First-principles data

elemental tantalum (space group Im-3m, #229), (112)[11-1] shear loading, all other σ_ij = 0 by r²SCAN => length of the most stretched Ta–Ta bond at 0% shear strain 3.303 angstrom, length of the most stretched Ta–Ta bond at 1.4% shear strain 3.315 angstrom, length of the most stretched Ta–Ta bond at 3.5% shear strain 3.334 angstrom, length of the most stretched Ta–Ta bond at 7% shear strain 3.367 angstrom, length of the most stretched Ta–Ta bond at 8.8% shear strain 3.385 angstrom, length of the most stretched Ta–Ta bond at 9.6% shear strain 3.394 angstrom
gaseous NiOI, name: iodooxonickel by ωB97M-V//ωB97X-D3(BJ) (remark: not checked against measurements; probably a little low, as the bonds to iodine come out too short) => vertical EA 3.42 eV, VDE of the anion 3.48 eV
low-density amorphous InGaZnO4 (4.75 g/cm³), O atom (bonded to 2 In and 1 Ga; to 2 In and 1 Zn without the defect; 2.08 Å from the defect) at an O vacancy (charge +2; the missing O was bonded to 2 In and 1 Ga; nearest metals In at 2.2 Å, Ga at 2.3 Å, Zn at 2.8 Å and In at 3.3 Å) by r²SCAN (remark: such values missed their lab check; a learned potential made the glass; includes a lasting rearrangement of the glass) => oxygen-17 quadrupolar coupling C_Q 5.12 MHz, asymmetry parameter η of the electric field gradient tensor 0.50
reaction RhH(PF3)4(g) + Al(N(CH3)2)3(g) → RhAl(s) + 4 PF3(g) + 3 CH3NCH2(g) + 2 H2(g) by CCSD(T) with measured sublimation enthalpies and rev-vdW-DF2's formation energy of the solid => ΔH_r at 298 K 3.85 eV
amorphous In-Zn mixed oxide with a molar In-to-Zn ratio of 1:5, In atom (bonded to 4 O; to 5 O without the defect; 2.10 Å from the defect) at an O vacancy holding two H (charge +2; as one H on metal and a hydroxyl; the missing O was bonded to 3 In; nearest metals In at 2.1 Å, In at 2.2 Å, In at 2.9 Å, Zn at 3.5 Å and In at 3.6 Å) by r²SCAN (remark: such values missed their lab check, which had only other elements; a learned potential made the glass) => C_Q (e²qQ/h) of ¹¹⁵In -426 MHz, asymmetry parameter η of the electric field gradient tensor 0.85
bare Co(0001) slab, reaction [C6H5N]H* + MoO2Cl2 → [C6H5N]MoO2Cl* + HCl at a full inhibitor layer of aniline (bound by aniline → C6H6N* + ½ H2; 2.0 per nm²), surface cell area 1.47 nm², p = 10 Pa by transition-state theory on optB88-vdW//r2SCAN+rVV10 (remark: not checked against measurements; the separated products may be too high; with estimated vibrations) => Arrhenius desorption energy E_des of the gaseous product, T = 400 °C 0.35 eV, common logarithm of k_des in s⁻¹ for the volatile product at 400 °C 12.4
baddeleyite-type hafnium(IV) oxide, silicon-on-oxygen substitution, Wyckoff 4e, neighbour shell 3 × Hf + 1 × O, d_avg = 2.19 Å by r2SCAN with HSE06 band edges => no-phonon line energy for electron trapping by the defect in charge state +3 2.89 eV, relaxation energy for electron capture in charge state +3 1.13 eV, mean phonon energy E_ph for capture of an electron by the +3 charge state 47 meV, lower-bound Huang-Rhys factor for capture of an electron by the defect with charge +3 24.1, classical activation energy for non-radiative electron capture by a centre of charge +3 0.68 eV, luminescence band width at room temperature for capture of an electron by the defect with charge +3 0.64 eV
an adlayer of atomic Cl on Al-terminated Al3Ta(110), 1.4 nm² cell by optB88-vdW//rev-vdW-DF2 (remark: not checked against measurements; the surface itself rearranges; may be far too high, as forms that rebuild the surface were set aside) => E_f per adsorbate at 12.9 nm⁻² (average, referenced to Cl2(g)) -1.79 eV
formation of [Ru(NH2OH)(H2O)5]³⁺ from [Ru(H2O)6]³⁺ and NH2OH in water with loss of H2O, ligand, in any protonation state: hydroxylamine by r2SCAN-D4/SMD//B3LYP-D4 with no outer waters (remark: the same calculation in ωB97M-V/SMD missed its lab check; the method's mean absolute error on like measurements is 8.8 log units) => log stability constant (log₁₀ K) at 25 °C 11.6
amorphous Si3N4 with 4.3 NH2 and 4.3 NH per nm², carrying the product of N-H* + Ru(EtCp)(dmpd) → N-Ru(EtCp)* + Hdmpd, reaction Ru(EtCp)* + H2 → RuH(EtCp)* + H* (with that H on an atom that held the fragment), surface cell area 1.16 nm², p = 10 Pa by transition-state theory on r2SCAN+rVV10 (remark: not checked against measurements; a higher saddle may lie on the way; an unconfirmed saddle; from a constrained structure, not a true saddle; includes a rearrangement of the surface; its edge-sharing tetrahedra may be unusually reactive; one patch of a glass that a learned potential made; the precursor's own reaction is doubtful; the reference surface relaxed to a lower form; the slab has a lower form) => Arrhenius activation energy E_a with the adsorbed state as initial state, T = 250 °C 0.89 eV, lg(A/s⁻¹) for the forward reaction of the adsorbed reactant, T = 250 °C 12.9, common logarithm of the forward reaction rate coefficient (per second, from the adsorbed state) at 250 °C 4.4, log10 of forward reaction events per site per second at 250 °C, disregarding the reverse reaction -3.8
gas-phase dissociative ionization e⁻ + Hf(NMe2)3(OEt) → Hf(NMe2)3⁺ + OEt + 2 e⁻ by ωB97M-V//ωB97X-D3(BJ) (remark: not checked against measurements; a structure keeps a stray imaginary mode) => minimum energy thermochemically required for the reaction at 0 K 10.52 eV
gas-phase reaction MoCl5(hmds) → MoCl5 + hmds, hmds: bis(trimethylsilyl)amido by ωB97M(2)//PBE0-D3(BJ) (remark: not checked against measurements; far from the other functionals) => bond-breaking enthalpy at 298 K 180.5 kJ/mol
reaction 3 Ir(CH2CHCH2)(CO)3(g) + 15 SiH2I2(g) → Ir3Si5(s) + 10 SiHI3(g) + 3 CH3CHCH2(g) + 9 CO(g) + 17/2 H2(g) by ωB97M-V with measured sublimation enthalpies and rev-vdW-DF2's formation energy of the solid (remark: this method missed its lab check) => ΔH_r at 298 K -3.92 eV
bare Ru(0001) slab, tricarbonyl(1,3-cyclohexadiene)ruthenium adsorbed on a full inhibitor layer of ethanol (bound by EtOH → C2H5O* + ½ H2; 5.7 per nm²), less one molecule per cell,, cell footprint 1.57 nm² by r2SCAN+rVV10 (remark: not checked against measurements; it binds more strongly between the inhibitors) => non-dissociative adsorption energy (negative if bound) -0.68 eV
cubic Y2O3 (space group Ia-3), vacancy of O, charge +1, spin 1/2, about C1 symmetry, nucleus: Y with 5 O at 2.21 to 2.31 Å, with the most spin by HSE06 (remark: hardly checked against measurements for such a metal; the orbital term is left out, and may be large; the isotropic part lacks core polarization) => A_iso(⁸⁹Y) -60.5 MHz, ⁸⁹Y dipolar hyperfine coupling constant T (A∥ = A_iso + 2T) -6.19 MHz
the aqueous cleavage of the Ga-P bond of GaCl2(H2O)-PH2 (a cluster model of GaP) by HF, 3 further explicit waters, etchant at 1 mol/L, an alternative to the lowest path found, a path on which the metal first binds the new group by ωB97M-V/SMD//B3LYP-D4 (remark: this method missed its lab check; the metal has fewer neighbors than in many solids, so may react far more easily than its film; the metal may hold too few waters; ωB97M-V's barriers on metals are below measured ones) => activation free energy at 25 °C (largest rise from the reactants or any earlier minimum) 52.0 kJ/mol
the gas-phase reaction CF3CHCHC(CF3)O → CF2CCHC(CF3)O + HF by CCSD(T)//PBE0-D3(BJ) (remark: not checked against measurements) => Δ_rH(298 K) 188.8 kJ/mol
an isolated pair of neutral P and Te atoms, lowest electronic state found, positive if the Te end is positive by scalar-relativistic r2SCAN => permanent dipole moment (PDM) at R = 1.2 Å 1.14 D, permanent dipole moment (PDM) at R = 1.3 Å 0.96 D, permanent dipole moment (PDM) at R = 1.4 Å 0.91 D, permanent dipole moment (PDM) at R = 1.5 Å 0.95 D, permanent dipole moment (PDM) at R = 1.6 Å 1.00 D, permanent dipole moment (PDM) at R = 1.8 Å 1.02 D
reaction Sc(CH3NC(CH3)NCH2)(Me-amd)2* → Sc(Me-amd)2* + CH3NC(CH3)NCH2* on Al/Sc-terminated Al3Sc(111), Me-amd: N,N'-dimethylacetamidinate by harmonic transition-state theory on r2SCAN+rVV10//rev-vdW-DF2 (remark: the same calculation in rev-vdW-DF2 missed its lab check on barriers; the barrier may be too low, as DFT didn't follow the whole path) => log10 of the forward rate coefficient in s⁻¹ at 200 °C 6.5, log10 of the forward rate coefficient in s⁻¹ at 300 °C 7.6, log10 of the forward rate coefficient in s⁻¹ at 400 °C 8.3, log10(k_rev/s⁻¹) at 300 °C, per site at unit coverages 3.8
amorphous In-Ga-Zn oxide (In:Ga:Zn = 1:3:2), O atom (bonded to 2 Ga and 1 Zn at 1.84 to 2.01 Å) (the lower in coupling of 2 such), defect-free, quenched sample 2 by r²SCAN (remark: such values missed their lab check; a learned potential made the glass) => oxygen-17 quadrupolar coupling C_Q 4.92 MHz, asymmetry parameter η of the electric field gradient tensor 0.53
a shorted capacitor of wurtzite Al0.67Sc0.33N (0001) between Ru(0001) electrodes, 8 cation planes thick, ordered alloy with zigzag chains of the rarer cation, hcp Ru strained to fit the film, abrupt single-domain model, planes counted from the interface that the polarization points away from by r2SCAN+rVV10 (remark: not checked against measurements) => avg. cation Bader charge, cation plane no. 7 2.22 e, avg. cation Bader charge, cation plane no. 8 2.12 e
Si(100)-(2×1), with one H on each dimer atom, C atom (in CH3O2; bonded to 2 H and 2 O) of reacted HCOOH (turned into CH3O2 (with H from the slab, on Si)), coverage 0.85 per nm² by r2SCAN ΔSCF on r2SCAN+rVV10 geometries (remark: other products may be lower) => C 1s core-level binding energy (CLBE, from the surface's pre-adsorption vacuum level, aligned to one measured peak) 292.60 eV
tetragonal (P4mm) PbTiO3(001) sandwiched between RuO2-terminated SrRuO3(001) electrodes under short-circuit conditions, thickness 13 cation planes, terminated by PbO, SrRuO3 in the cubic perovskite structure strained to match the ferroelectric, abrupt junctions, single-domain state by PBEsol on r2SCAN+rVV10 geometries (remark: the same calculation in r2SCAN+rVV10 missed its lab check; a band edge is near the Fermi level in r2SCAN+rVV10, so carriers may spill into the film; includes any change in the interface's bonding) => Φ_n(P away from electrode) − Φ_n(P toward electrode) 0.96 eV
AlN(0001) with 75% of the surface Al atoms bearing NH2 and 25% bearing NH3, (2,4-dimethylpentadienyl)(ethylcyclopentadienyl)ruthenium adsorbed, surface cell area 1.00 nm², p = 10 Pa by transition-state theory on optB88-vdW//r2SCAN+rVV10 (remark: not checked against measurements; crowded by its periodic images; the polar slab has an unscreened field) => log10 θ_mol,eq (fractional, non-reactive) at 250 °C -5.2
rutile TiO2 with 1 Ti replaced by Al and 1 by Ta in a supercell of 8 formula units, lowest-energy configuration found, (110) film epitaxially strained to IrO2, space group Cm by PBEsol (remark: not checked against measurements; for one orientation of the dopants) => strain energy relative to the unstrained cell 137.1 meV per formula unit, mean biaxial stress (negative if compressive) 7.9 GPa, in-plane strain imposed via the basal lattice parameter (positive = tensile) -2.61 %, in-plane strain ε_∥ applied via c (> 0 for tension) 6.96 %
polar Pca2_1 Hf0.5Zr0.5O2(001) slab between the Ta faces of two TaN(111) electrodes shorted together, 4 cation planes thick, ordered alloy, rock-salt TaN strained to fit the film, abrupt single-domain model, polarization counted from cubic fluorite, planes counted from the interface that the polarization points away from by r2SCAN+rVV10 (remark: not checked against measurements; an electrode reconstructed) => avg. cation Bader charge, cation plane no. 1 2.36 e, avg. cation Bader charge, cation plane no. 2 2.66 e, avg. cation Bader charge, cation plane no. 3 2.66 e, avg. cation Bader charge, cation plane no. 4 2.12 e
4H-SiC (space group P63mc), interstitial B, 4H polytype, charge 0, spin 1/2, about Cs symmetry, nucleus: B with 1 C at 1.39 Å and 2 Si at 1.87 to 1.90 Å, part of the defect, 1.39 Å from the atom with the most spin by HSE06 (remark: this charge is never the stable one; in a test radical the isotropic part was over 25% off the all-electron value) => A(¹¹B) principal value (smallest in magnitude) -6.54 MHz, ¹¹B principal hyperfine component A_2 (intermediate in magnitude) -24.6 MHz, boron-11 HFC principal value (largest in magnitude) -31.3 MHz, core polarisation term of the ¹¹B isotropic HFCC -7.22 MHz
B-doped wurtzite GaN with B on 8.33% of cation sites, (0001) film, -3% biaxial strain, Ga44B4N48 SQS cell, homogeneous polarization switching via the h-BN-like structure by r²SCAN (remark: the same calculation in r2SCAN+rVV10 missed its lab check; real films switch at far lower fields) => homogeneous-switching coercive field from the path's steepest slope, forward 54.1 MV/cm, backward-switching intrinsic E_c, from the steepest gradient of the energy–polarization path 53.9 MV/cm
attack of HF(aq) that breaks the Si–N bond of Si(NHSiH3)3-NH2 (a cluster representing silicon nitride), plus 3 explicit H2O, etchant conc. 1 M, proceeding associatively by PBE0-D3(BJ)/SMD//B3LYP-D4 (remark: this method missed its lab check; the change with temperature is unreliable; ωB97M-V's Si-N barriers are far below those from measured etch rates) => decadic logarithm of the Eyring–Polanyi rate per bond in s⁻¹ at 80 °C with etchant at 1 mol dm⁻³ 8.0
LaRuSi3 (space group I4mm, #107), r2SCAN-relaxed structure by r²SCAN => Sharvin conductance per unit area through the (001) plane 0.529 ×10¹⁵ S/m², Sharvin conductance per unit area through the (100) plane 0.393 ×10¹⁵ S/m², Sharvin conductance per unit area through the (110) plane 0.377 ×10¹⁵ S/m², Sharvin conductance per unit area through the (101) plane 0.420 ×10¹⁵ S/m², Sharvin conductance per unit area through the (111) plane 0.395 ×10¹⁵ S/m²
reaction SiH4* + Br* → SiH3* + HBr* on Si-terminated NbSi2(10-12) by rev-vdW-DF2 (remark: this method missed its lab check; the surface itself rearranges; a lower path, on which other bonds change too, may exist; only an estimate, as no saddle converged) => reaction barrier referenced to the separately adsorbed reactants 1.82 eV
wurtzite Al0.75Sc0.25N with substitutional Be on 18.8% of cations, charge-compensated by N vacancies on 6.25% of the N sublattice, zero pressure, one Al27Sc12Be9N45 SQS, single-domain state by r2SCAN+rVV10 => clamped-ion piezoelectric coefficient e33 -0.26 C/m², e33 (internal-strain contribution) 2.82 C/m², clamped-ion C33 343 GPa